Q: What does r2SCAN+U, scaled to measurement give for 8H-zinc sulfide?
A: The energy of Mn²⁺'s emission from r2SCAN+U is 2.17 eV.

Task: estimate the HSE06 hybrid DFT result for Na8Tl7Ni8CoF48 in P312.
Answer: calculated band gap 3.14 eV